hafnium tin carbide MAX phase (space group P6₃/mmc, #194) by r²SCAN → volumetric mass density 11.70 g/cc, signed distance to the hull of all other phases (positive above) -25 meV atom⁻¹, E_coh 6.77 eV/atom, DOS at the Fermi level 0.37 per eV per atom [experiment: density 11.8 g/cm³]
Na₂LiP₃O₉·4H₂O (space group P-1, #2) by r2SCAN+rVV10 → volumetric mass density 2.17 g/cc, signed distance to the hull of all other phases (positive above) 27 meV atom⁻¹, E_coh 4.44 eV/atom
Mn₂Pd₅Sn (space group Pbam, #55) by r²SCAN → volumetric mass density 10.14 g/cc, signed distance to the hull of all other phases (positive above) 3 meV atom⁻¹, E_coh 4.30 eV/atom, DOS at the Fermi level 0.20 per eV per atom
YMoFe₁₁ (space group Imm2, #44) by r²SCAN → volumetric mass density 7.63 g/cc, signed distance to the hull of all other phases (positive above) 55 meV atom⁻¹, E_coh 4.65 eV/atom, DOS at the Fermi level 0.65 per eV per atom
Cs₂Ca₃Br₈ (space group C2/m, #12) by r2SCAN+rVV10 → volumetric mass density 3.26 g/cc, signed distance to the hull of all other phases (positive above) 43 meV atom⁻¹, E_coh 3.76 eV/atom
Ga₂SiS (space group I-42d, #122) by r²SCAN → volumetric mass density 3.85 g/cc, signed distance to the hull of all other phases (positive above) 51 meV atom⁻¹, E_coh 3.66 eV/atom
Sn₃Te₄ (space group R-3m, #166) by rev-vdW-DF2 → volumetric mass density 6.43 g/cc, DOS at the Fermi level 0.641 per eV per atom
rock-salt lutetium bismuthide (space group Fm-3m, #225) by r²SCAN → volumetric mass density 10.69 g/cc, signed distance to the hull of all other phases (positive above) -310 meV atom⁻¹, E_coh 4.22 eV/atom, DOS at the Fermi level 0.11 per eV per atom
MgCdZn₂S₄ (space group I-42m, #121) by r²SCAN → volumetric mass density 3.80 g/cc, signed distance to the hull of all other phases (positive above) 23 meV atom⁻¹, E_coh 3.27 eV/atom
palladium diselenide (space group C2/c, #15) by r²SCAN → volumetric mass density 6.96 g/cc, signed distance to the hull of all other phases (positive above) -36 meV atom⁻¹, E_coh 3.37 eV/atom [experiment: PdSe2 (distorted pyrite-type orthorhombic, Pbca): density 6.77 g/cm³]
inverse perovskite Sr₃SbN by r2SCAN+rVV10 → volumetric mass density 4.81 g/cc, signed distance to the hull of all other phases (positive above) -105 meV atom⁻¹, E_coh 3.85 eV/atom
yttrium disilicide (space group P6/mmm, #191) by r²SCAN → volumetric mass density 4.20 g/cc, signed distance to the hull of all other phases (positive above) 96 meV atom⁻¹, E_coh 5.03 eV/atom, DOS at the Fermi level 0.61 per eV per atom [experiment: density 4.265 g/cm³ (hexagonal, X-ray)]
magnesium telluride (space group F-43m, #216) by r2SCAN+rVV10 → volumetric mass density 3.78 g/cc, signed distance to the hull of all other phases (positive above) -492 meV atom⁻¹, E_coh 3.19 eV/atom [experiment: MgTe (hexagonal, P63mc): density 3.86 g/cm³; MgTe (phase not stated): cohesive energy 2.86 eV per atom (heats of formation)]
SbSiTe₃ (space group R-3, #148) by r2SCAN+rVV10 → volumetric mass density 5.46 g/cc, signed distance to the hull of all other phases (positive above) -25 meV atom⁻¹, E_coh 3.16 eV/atom
NaC₂H₃N₄·2H₂O (space group P-1, #2) by r2SCAN+rVV10 → volumetric mass density 1.66 g/cc, signed distance to the hull of all other phases (positive above) 114 meV atom⁻¹, E_coh 4.17 eV/atom
NaTlS₃ (space group Cm, #8) by r2SCAN+rVV10 → volumetric mass density 4.27 g/cc, signed distance to the hull of all other phases (positive above) 52 meV atom⁻¹, E_coh 3.04 eV/atom
CaZn₂O₃ (space group Imm2, #44) by r2SCAN+rVV10 → volumetric mass density 4.59 g/cc, signed distance to the hull of all other phases (positive above) 104 meV atom⁻¹, E_coh 4.45 eV/atom
SrAu₃Ga₄ (space group P4/mmm, #123) by r²SCAN → volumetric mass density 9.62 g/cc, signed distance to the hull of all other phases (positive above) 2 meV atom⁻¹, E_coh 3.41 eV/atom, DOS at the Fermi level 0.34 per eV per atom
chalcopyrite copper aluminium diselenide by r²SCAN → volumetric mass density 4.77 g/cc, signed distance to the hull of all other phases (positive above) -37 meV atom⁻¹, E_coh 3.89 eV/atom [experiment: density 4.7 g/cm³ (chalcopyrite)]
Mg₃Si₉B₃₆C (space group R3m, #160) by r²SCAN → volumetric mass density 2.51 g/cc, signed distance to the hull of all other phases (positive above) -2 meV atom⁻¹, E_coh 5.80 eV/atom
BaYCuTe₃ (space group Cmcm, #63) by r2SCAN+rVV10 → volumetric mass density 6.01 g/cc, signed distance to the hull of all other phases (positive above) -33 meV atom⁻¹, E_coh 4.50 eV/atom
NiVO₄ (space group Cmcm, #63) by r2SCAN+U → volumetric mass density 4.30 g/cc
Ti₂ZnN MAX phase by r²SCAN → volumetric mass density 5.55 g/cc, signed distance to the hull of all other phases (positive above) 38 meV atom⁻¹, DOS at the Fermi level 0.49 per eV per atom
RbVBr₃ (space group P6₃/mmc, #194) by r²SCAN → volumetric mass density 4.10 g/cc, signed distance to the hull of all other phases (positive above) -33 meV atom⁻¹, E_coh 3.50 eV/atom
HgInAsSe (space group P-4m2, #115) by r2SCAN+rVV10 → volumetric mass density 6.78 g/cc, signed distance to the hull of all other phases (positive above) 76 meV atom⁻¹, E_coh 2.55 eV/atom, DOS at the Fermi level 0.02 per eV per atom
Ba2SiSe3S (space group P21) by r2SCAN+rVV10 → volumetric mass density 4.65 g/cc, signed distance to the hull of all other phases (positive above) 3 meV atom⁻¹, E_coh 4.70 eV/atom
Cu₂ZrSn (space group P6₃/mmc, #194) by r²SCAN → volumetric mass density 8.31 g/cc, signed distance to the hull of all other phases (positive above) 15 meV atom⁻¹, E_coh 4.49 eV/atom, DOS at the Fermi level 0.17 per eV per atom
MgGa₂SnN₄ (space group I-4, #82) by r²SCAN → volumetric mass density 5.60 g/cc, signed distance to the hull of all other phases (positive above) 34 meV atom⁻¹, E_coh 4.27 eV/atom
Ge(TeO₃)₂ (space group P2₁/c, #14) by r²SCAN → volumetric mass density 5.10 g/cc, signed distance to the hull of all other phases (positive above) -13 meV atom⁻¹, E_coh 4.15 eV/atom
Sr2Ru3O8 (space group C2/m) by r2SCAN+U → volumetric mass density 5.57 g/cc, signed distance to the hull of all other phases (positive above) -6 meV atom⁻¹
WFe₂ (space group P6₃/mmc, #194) by r²SCAN → volumetric mass density 12.68 g/cc, signed distance to the hull of all other phases (positive above) 133 meV atom⁻¹, E_coh 5.63 eV/atom, DOS at the Fermi level 0.66 per eV per atom
KLi2FeO3 (space group Cmcm) by r²SCAN → volumetric mass density 3.11 g/cc, signed distance to the hull of all other phases (positive above) 64 meV atom⁻¹, E_coh 4.27 eV/atom